DFT results

r²SCAN predicts that antifluorite K2O (space group Fm-3m) has a calculated band gap E_g of 2.25 eV.

PBEsol predicts that W2B3 (space group Imm2, no. 44) has a calculated band gap E_g of 0.00 eV.

HSE06 gives the (001) surface of RbLiBr2 (space group Immm) (7.7 Å film) a calculated band gap E_g of 4.93 eV.

GAM predicts that a (11-20) film of Rb3HCl2 (about 9 Å thick ({110} on the underlying cubic axes), with Tl for the outermost Rb) has a calculated band gap E_g of 2.63 eV.

HSE06 gives the SrBa2B2O6(100) surface (space group C2/m, no. 12) (8.5 Å thick film) a calculated band gap E_g of 4.08 eV.

HSE06 gives the RuCs4O4(100) surface (space group I4/m, no. 87) (12.8 Å thick film) (remark: not the ground state) a calculated band gap E_g of 1.46 eV.

HSE06+D3(BJ) predicts that Se3S5 (space group P1) has a calculated band gap E_g of 2.44 eV.

sX-LDA gives BeNaP (space group P4/nmm, no. 129) a calculated band gap E_g of 1.80 eV.

HISS gives Pb5SSe3Te (space group Cm) a calculated band gap E_g of 1.00 eV.

SCAN+rVV10 gives the NiPd2Sb6(11-20) surface (space group P-31m, no. 162) (13.2 Å thick film) a calculated band gap E_g of 0.00 eV.

HISS gives the CuS2(11-20) surface (space group R-3m, no. 166) (12.7 Å thick film) a calculated band gap E_g of 0.00 eV. Experiment gives bulk CuS2 (pyrite, Pa-3) a band gap of 0 eV (a metal, no gap).

TASK gives the Pd3Pt(11-20) surface (space group P-6m2, no. 187) (8.2 Å thick film) a calculated band gap E_g of 0.00 eV.

rVV10 gives the SnSrTeO6(11-20) surface (space group P312, no. 149) (8.0 Å thick film) a calculated band gap E_g of 1.68 eV.

HSEsol predicts that Sr4SiGe3F4 (space group Pm, no. 6) has a calculated band gap E_g of 1.18 eV.

HSE06 gives the Hf2CSe(11-20) surface (space group R3m, no. 160) (6.8 Å thick film) a calculated band gap E_g of 0.00 eV.

HSE06 gives the (100) surface of TaPt2Ni (space group Pmmn) (8.8 Å film) a calculated band gap E_g of 0.00 eV.

HISS predicts that Al2GaFe3 (space group P4/mmm, no. 123) has a calculated band gap E_g of 0.00 eV.

HSE12s gives the GaIn5Mg4(101) surface (space group P4/mmm, no. 123) (12.8 Å thick film) a calculated band gap E_g of 0.00 eV.

HSE06+D3(BJ) gives Nb2HfTe6 (space group C2/m, no. 12) a calculated band gap E_g of 0.00 eV.

r²SCAN gives a two-dimensional crystal of Nb2NiS4Se2 (space group C2/m, no. 12) (1-layer-thick film) a calculated band gap E_g of 0.00 eV.

r²SCAN gives Cr4CP3 (space group C2, no. 5) a calculated band gap E_g of 0.00 eV.

r²SCAN predicts that the (11-20) surface of LiLuSTe (space group P3m1) (10.2 Å film) has a calculated band gap E_g of 2.28 eV.

rev-vdW-DF2 predicts that Mo4W5Ta (space group P4/mmm, no. 123) has a calculated band gap E_g of 0.00 eV.

HSE06+D3 predicts that a two-dimensional crystal of CdV2Br6 (space group C2/m, no. 12) (2-layer slab) (remark: not the ground state) has a calculated band gap E_g of 3.34 eV.